r2SCAN predicts that UBC [Cmcm] has a volume of 12.2 Å³/atom.

Experiment gives Ca2Fe(PO4)2·4H2O (P-1) a refractive index of 1.613 (anapaite, at 589 nm, single listed index). r2SCAN+U and HSE06 predicts that Ca2Fe(PO4)2·4H2O [P-1] has a high-frequency dielectric constant ε_∞ of 2.61, a lattice contribution to the permittivity ε_latt of 4.24, a refractive index n of 1.62, a birefringence δ of 0.041, a reflectivity below the band gap of 0.056 and an electronic polarisability of 19.5 Å³ per formula unit.

r2SCAN gives AgCd2GaO4 [I-42m] a first moment of the normalized silver partial phonon density of states of 65 cm-1, a first moment of the normalized cadmium partial phonon density of states of 117 cm-1, a first moment of the normalized gallium partial phonon density of states of 243 cm-1 and a first moment of the normalized oxygen partial phonon density of states of 417 cm-1.

HSE06+SOC gives electrons in YScO3 [P63/mmc] a thermoelectric power (TEP) at 900 K with doping of 1e+18 per cubic centimetre of -726 μV/K, a thermoelectric power (TEP) at 900 K with doping of 1e+19 per cubic centimetre of -528 μV/K, a thermoelectric power (TEP) at 900 K with doping of 1e+20 per cubic centimetre of -330 μV/K and a thermoelectric power (TEP) at 900 K with doping of 1e+21 per cubic centimetre of -135 μV/K.

r2SCAN+SOC predicts that hole transport in InB5O8(OH)2 [C2] (remark: The holes are so heavy that they may hop rather than move in bands, which the calculation assumes) has a thermoelectric power (TEP) at 600 K with doping of 1e+18 per cubic centimetre of 835 μV/K, a thermoelectric power (TEP) at 600 K with doping of 1e+19 per cubic centimetre of 637 μV/K, a thermoelectric power (TEP) at 600 K with doping of 1e+20 per cubic centimetre of 438 μV/K and a thermoelectric power (TEP) at 600 K with doping of 1e+21 per cubic centimetre of 239 μV/K.

r2SCAN+SOC predicts that holes in PbSnTe2 [R3m] (remark: The undoped crystal's own electrons and holes change the coefficient by 10 μV/K or more up to 10¹⁹ per cm³ at 300 K, up to 10²⁰ at 600 K and up to 10²⁰ at 900 K, and the second set's often at heavier doping and lower temperature too. Those values, of which some even have their sign reversed, hang on the gap, and on giving electrons and holes the same relaxation time. r2SCAN usually makes a gap too narrow. HSE06 gives these bands a gap of 0.16 eV) has a peak relaxation-time-normalized power factor at 300 K of 9.8 ×10¹⁰ W/(m K² s), a peak relaxation-time-normalized power factor at 600 K of 25 ×10¹⁰ W/(m K² s) and a peak relaxation-time-normalized power factor at 900 K of 37 ×10¹⁰ W/(m K² s).

r2SCAN+rVV10 gives CrTi2S6 [C2/m] (at 300 K) a frequency at 50% cumulative lattice thermal conductivity of 58 cm-1 and a frequency at 90% cumulative lattice thermal conductivity of 142 cm-1.

r2SCAN predicts that CaBr2·6H2O [P321] (remark: signs depend on the cell's orientation) has a SHG coefficient d11 of 0.23 pm/V.

r2SCAN+rVV10 predicts that Ga4BiAs3 [Amm2] (at 300 K) has a heat-carrier mean free path (median) of 70 nm, a median group velocity of heat-carrying phonons of 2.0 km/s and a thermal-conductivity-weighted median phonon lifetime of 43 ps.

r2SCAN gives Ba2InO3Br [P4/nmm] a vibrational Helmholtz energy A_vib at 50 K of 37 meV per atom, a vibrational Helmholtz energy A_vib at 100 K of 33 meV per atom, a vibrational Helmholtz energy A_vib at 200 K of 14 meV per atom, a vibrational Helmholtz energy A_vib at 298 K of -16 meV per atom, a vibrational Helmholtz energy A_vib at 600 K of -147 meV per atom and a vibrational Helmholtz energy A_vib at 1000 K of -379 meV per atom.

r2SCAN+U gives Ruddlesden–Popper K2NiF4 (remark: without LO-TO splitting) a top zone-centre optical mode of 456 cm-1.

r2SCAN+SOC predicts that conduction-band electrons in SrCaP2 [P-62m] (remark: The undoped crystal's own electrons and holes change the coefficient by 10 μV/K or more up to 10¹⁹ per cm³ at 900 K, and the second set's often at heavier doping and lower temperature too. Those values hang on the gap, and on giving electrons and holes the same relaxation time. r2SCAN usually makes a gap too narrow. HSE06 gives these bands a gap of 1.11 eV) has a peak relaxation-time-normalized power factor at 300 K of 34 ×10¹⁰ W/(m K² s), a peak relaxation-time-normalized power factor at 600 K of 69 ×10¹⁰ W/(m K² s) and a peak relaxation-time-normalized power factor at 900 K of 98 ×10¹⁰ W/(m K² s).